First-principles data

Within r²SCAN+rVV10, Zr2BN [Cmcm] is found to have a volume of 13 Å³ per atom. Within r2SCAN, Rb2KP [Cmcm] is found to have a volume of 38 Å³ per atom. Y4P4TeSe3 [Cm] was studied in PET-MAD-S 1.6 (machine-learned potential), where its volume equals 22 Å³ per atom. Cu4C4N4TeSeS2 [Cm] was studied in PBEsol, where its volume equals 19 Å³ per atom. HfGe2SiO8 [Immm] was studied in LAK, where its volume equals 10 Å³ per atom. TiNiSi2 [P4/nmm] was studied in PBEsol, where its volume equals 13 Å³ per atom. Ni2Fe2Co3 [Cm] was studied in EAM (force field), where its volume equals 11 Å³ per atom. Within HSE06+D3, Hf4ZrS8Te2 [C2/m] is found to have a volume of 25 Å³ per atom.